Computed values

Compound	Symmetry	Functional	Mean atomic volume [Å³/atom]
DyBiBr$_{6}$	#5	r2SCAN+rVV10	35